Calculated properties

## ZrGeTe₃Se [P2₁/m, #11]
r²SCAN+rVV10 results
m_h* (lightest in-plane direction): 0.16 m_e
valence-band effective mass ratio of the heaviest to the lightest in-plane direction: 51.7